Calculated properties

[r2SCAN meta-GGA] orthorhombic Zr2AgAuZn4 intermetallic (Amm2, No. 38): calculated electronic band gap = 0.00 eV
[DFT (PBEsol)] Zr3VIn2C2 (P3m1): min. optical phonon freq. at Γ (imag. as negative) = 65.55 cm^-1
[r2SCAN meta-GGA] trigonal W2Mo2CrN5 (tungsten molybdenum chromium nitride) (P3m1, No. 156), P3m1-type order, 14% pairs of dissimilar atoms: density ρ = 11.54 g/cc, mean nearest-neighbor separation = 2.137 Å, lattice constant a = 2.839 Å, c-axis length = 28.09 Å
[HSE06+D3] C4H12Br4FeP (F-43m), -1% biaxial strain in the (001) plane: volume = 15.5 Å^3/atom
[DFT (PBEsol)] monoclinic Sc4AsS4 (C2/m, No. 12), uniaxial strain ε = +1.5% along [100]: average DOS within approximately ±0.2 eV of the Fermi level = 0.254 states/eV per atom, total energy per atom referenced to zero strain = 1.376 meV atom⁻¹, uniaxial stress (tension positive) = 1.465 GPa
[MACE-MPA-0 (machine-learned potential)] Zr2GaSe4 (P2/m): formation enthalpy = -1.12 eV per atom
[DFT (PBEsol)] AmOI, freestanding sheet (remark: without LO-TO splitting): maximum zone-center phonon frequency (no LO-TO splitting) = 441 cm^-1
[Tersoff (force field)] monoclinic Ge3Si (P21/m, No. 11), (001)-plane biaxial strain: -2%: min. optical phonon freq. at Γ (imag. as negative) = 107.6 cm^-1